| Crystal | Symmetry | Case | Method | Remark | Substitution energy [eV] |
|---|---|---|---|---|---|
| Ag₂HgSnSSe₃ | No. 8 | Cd_Hg, substituted fraction x = 1/4 | r2SCAN meta-GGA | - | -1.03 |
| Y₄BiAs₂Se | No. 10 | Zr_Y (next to 3 As, 2 Bi and 1 Se), substituted fraction x = 1/16 | PET-OMat-S (machine-learned potential) | - | 1.23 |
| ZrNi₂Si₂ | No. 139 | Pd_Zr, substituted fraction x = 1/5 | PET-OMat-S (machine-learned potential) | - | 2.92 |
| delafossite CuInO2 | R-3m | Se substituting for O, 1 in 14 | MACE-MPA-0 (machine-learned potential) | - | 3.20 |
| Mg₂HfIn | No. 123 | Ge_In, substituted fraction x = 1/8 | DFT (PBEsol) | - | -0.42 |
| LaPt₂SnP | No. 67 | As_P, substituted fraction x = 1/6 | PET-OMat-S (machine-learned potential) | - | 0.36 |
| Mg₅YPt | No. 63 | Ni_Pt, substituted fraction x = 1/6 | DFT (PBEsol) | - | 1.85 |
| 1T-PtSe₂ | No. 164 | Sn_Pt, substituted fraction x = 1/9 | rev-vdW-DF2 | doubtful: it relaxed to a cell whose proportions differ from the given one's by over 8% | 0.24 |
| In₃AlN₃As | No. 6 | Te_As, substituted fraction x = 1/4 | r2SCAN meta-GGA | - | 0.69 |
| InAlO2 | R-3m | Si substituting for Al, 1 in 7 | SG4 | doubtful | 0.97 |
| Zr₄CuAs | No. 124 | Li_Cu, substituted fraction x = 1/4 | SevenNet-l3i5 (machine-learned potential) | - | 0.77 |
| Ti₆Co₇Al₁₆ | No. 225 | Mo_Ti, substituted fraction x = 1/6 | PET-OMat-S (machine-learned potential) | - | 0.66 |
| ScAgZrSe₄ | No. 74 | Te_Se (next to 1 Ag, 2 Sc and 1 Zr), substituted fraction x = 1/32 | DFT (PBEsol) | - | 0.81 |
| Na₂H₄BO₄Cl | No. 129 | Br_Cl, substituted fraction x = 1/4 | r2SCAN+rVV10 | - | 0.51 |
| FeGa3 | P42/mnm | Mn substituting for Fe, 1 in 8 | SevenNet-0 (machine-learned potential) | - | 0.24 |
| CdI2-type SiS₂ | No. 164 | Pb_Si, substituted fraction x = 1/9 | PET-OMat-S (machine-learned potential) | doubtful: it includes the strain energy of another functional's geometry | 2.72 |
| GeSi4 | I41/a | Sb substituting for Ge, 1 in 8 | PET-MAD-S 1.6 (machine-learned potential) | - | 0.64 |
| NaAg₃HfS₄ | No. 215 | Mg_Na, substituted fraction x = 1/4 | r2SCAN+rVV10 | - | 1.75 |
| black P | - | Br_P, substituted fraction x = 1/24 | N12 | doubtful: it includes the strain energy of another functional's geometry | 2.40 |
| SrVO₃ | No. 11 | Sb_V, substituted fraction x = 1/6 | r2SCAN meta-GGA | - | 4.65 |
| wolframite-type InVO₄ | - | Sb_In, substituted fraction x = 1/4 | DFT-LDA | doubtful: it includes the strain energy of another functional's geometry | 1.03 |
| MgCu2SiS4 | Pmn21 | W substituting for Cu, 1 in 8 | HSE06 hybrid DFT | - | 5.21 |
| WPt₈ | No. 139 | Pd_Pt (next to 10 Pt and 2 W), substituted fraction x = 1/24 | GAM | doubtful: it includes the strain energy of another functional's geometry | 0.10 |
| Sr₃TaGa₂O₉ | No. 164 | Si_Ga, substituted fraction x = 1/4 | HSE06 hybrid DFT | - | -5.06 |
| luzonite Cu₃AsS₄ | - | Li_As, substituted fraction x = 1/4 | PET-MAD-S 1.6 (machine-learned potential) | - | -0.49 |
| Y₃Rh₃In₂ | No. 193 | Sn_In, substituted fraction x = 1/8 | HSE06 hybrid DFT | - | -0.18 |
| HfZr3NbN5 | I4mm | Se substituting for N (next to 4 Hf, 1 Nb and 1 Zr), 1 in 25 | r2SCAN+D3(BJ)+SOC | doubtful: it includes the strain energy of another functional's geometry | 4.40 |
| Sc₆Se₂S₃ | No. 12 | Cl_S (site 2 of 2), substituted fraction x = 1/9 | DFT (PBEsol) | - | 1.73 |
| Sc₂FeCo₃ | No. 166 | Au_Fe, substituted fraction x = 1/4 | r2SCAN+rVV10 | - | 0.08 |
| NbVMnSe₄ | No. 1 | Cl_Se (next to 1 Mn, 1 Nb and 2 V), substituted fraction x = 1/16 | PET-OMat-S (machine-learned potential) | - | -0.22 |
| LaPtGe2 | P21/m | Sn substituting for Ge (3-fold site), 1 in 16 | DFT (PBEsol) | - | 0.33 |
| SC16 GaAs | Pa-3 | P substituting for As, 1 in 16 | PET-OMat-S (machine-learned potential) | - | -0.08 |